{"formula": "KLaCdCl6", "sg": "No. 163", "xc": "r²SCAN+rVV10", "formation energy per atom [eV per atom]": -2.20}
{"formula": "RbCoFe2Br8", "sg": "P1", "xc": "r²SCAN+U+rVV10", "convex hull distance ΔE_hull [meV/atom]": 79, "crystal density [g/cc]": 4.01}
{"formula": "W3Te2S4", "sg": "P3m1", "xc": "r²SCAN+rVV10", "crystal density [g/cc]": 8.23}
{"formula": "KLiFe2P2", "sg": "P4mm", "xc": "r2SCAN meta-GGA", "volume [A^3/atom]": 19.0}
{"formula": "Mn2RhAu6", "sg": "No. 12", "xc": "r2SCAN meta-GGA", "plasma frequency [eV]": 3.92, "RMS Fermi velocity [×10⁵ m/s]": 5.95, "figure of merit ρ0λ [×10⁻¹⁶ Ω m²]": 19.9, "smallest principal plasma frequency [eV]": 3.56, "highest plasma frequency ωp in any direction [eV]": 4.42, "resistivity scaling figure of merit ρλ for the best axis [×10⁻¹⁶ Ω m²]": 15.9}
{"formula": "Sr2TiRuO6", "sg": "I4/m", "xc": "r2SCAN meta-GGA", "d ln M/d ln V": 0.25, "bulk modulus [GPa]": 190}
{"formula": "mullite-type Bi2Fe2Al2O9", "xc": "r²SCAN+U", "convex hull distance ΔE_hull [meV/atom]": 19, "crystal density [g/cc]": 6.20, "formation energy per atom including spin-orbit coupling [eV per atom]": -2.094}
{"formula": "Y2ScMgC", "sg": "P4/mmm", "xc": "r2SCAN meta-GGA", "incompressibility [GPa]": 74}
{"formula": "Tb4Ir7Ge6", "sg": "No. 229", "xc": "r2SCAN meta-GGA", "mean Tb Bader volume [Å3]": 14.7, "mean Ir Bader volume [Å3]": 20.0, "mean Ge Bader volume [Å3]": 15.7}
{"formula": "VRh3", "sg": "No. 194", "xc": "r2SCAN meta-GGA", "DOS(EF) [per eV per atom]": 0.58}
{"formula": "KUI6", "sg": "No. 12", "xc": "r²SCAN+rVV10 shifted to the HSE06 gap", "calculated absorption onset relative to the band gap [eV]": 0.12, "photon energy hν at the 10 per micron onset of direct absorption [eV]": 2.05, "α_direct at λ = 589 nm [per μm]": 11, "ideal solar cell efficiency for a 0.5 μm thick absorber with direct absorption only [%]": 24.8}
{"formula": "Mg(SH)I", "sg": "No. 186", "xc": "r²SCAN+rVV10", "mean Mg Bader volume [Å3]": 6.2, "mean H Bader volume [Å3]": 6.4, "mean S Bader volume [Å3]": 32.4, "mean I Bader volume [Å3]": 45.5}
{"formula": "CoFeSb4O12", "sg": "No. 65", "xc": "r²SCAN+U", "mean combined spin moment of each Co atom and the polarization it induces [Bohr magnetons]": 3, "mean combined spin moment of each Fe atom and the polarization it induces [Bohr magnetons]": 4}
{"formula": "TaV2Mn3", "sg": "No. 123", "xc": "r2SCAN meta-GGA", "calculated electronic band gap [eV]": 0.00}
{"formula": "PdPtCu3", "sg": "No. 12", "xc": "r2SCAN meta-GGA", "calculated SOC-corrected band gap [eV]": 0.00}
{"formula": "NiSn(PO4)2", "sg": "No. 11", "xc": "r²SCAN+U", "elastic stiffness C44 [GPa]": 54.9, "elastic stiffness C55 [GPa]": 49.8, "elastic stiffness C66 [GPa]": 41.8, "elastic stiffness C15 [GPa]": 0.2, "elastic stiffness C25 [GPa]": 0.7, "elastic stiffness C35 [GPa]": 4.1}
{"formula": "Sr2ZnCoO2S2", "sg": "No. 156", "xc": "r2SCAN meta-GGA", "TCW [K]": -108}
{"formula": "La2CuZn5", "sg": "Cmcm", "xc": "r2SCAN meta-GGA", "mean La Bader volume [Å3]": 23.3, "mean Cu Bader volume [Å3]": 22.2, "mean Zn Bader volume [Å3]": 18.6}
{"formula": "La6RuIr", "sg": "No. 148", "xc": "r2SCAN meta-GGA", "volume [A^3/atom]": 35.3}
{"formula": "Sr6Sb3As", "sg": "P21/c", "xc": "r²SCAN+rVV10", "formation energy per atom [eV per atom]": -1.22}
{"formula": "Ba3Sc2O6", "sg": "I4/mmm", "xc": "r²SCAN shifted to the HSE06 gap", "ordinary index no at 589 nm (E ⊥ c)": 1.97, "refractive index nc at 589 nm": 2.03}
{"formula": "TlCoCrCl6", "sg": "No. 5", "xc": "r²SCAN+U+rVV10", "effective density of states at the valence band edge at 300 K [per cm³]": 2.5e+19, "splitting between the top valence band and the next same-spin band [eV]": 0.53, "energy separation between the spin-up and spin-down valence-band maxima [eV]": 0.22}
{"formula": "Ba4GeI4", "sg": "No. 12", "xc": "r²SCAN+rVV10 shifted to the HSE06 gap", "calculated absorption onset relative to the band gap [eV]": 0.08, "photon energy hν at the 10 per micron onset of direct absorption [eV]": 1.52, "α_direct at λ = 589 nm [per μm]": 14, "ideal solar cell efficiency for a 0.5 μm thick absorber with direct absorption only [%]": 23.2}
{"formula": "Hf4CN2", "sg": "No. 12", "xc": "r2SCAN meta-GGA", "Re(ε) at 633 nm": 2.5, "optical dielectric constant (imaginary part, 633 nm)": 15}